Simulation summary

Mg2 N3 Nb1 in P2₁/c, no. 14 by DFT (r2SCAN) => K_0 167 GPa
Al3 Th1 in Pm-3m, no. 221 by DFT (r2SCAN) => K_0 83 GPa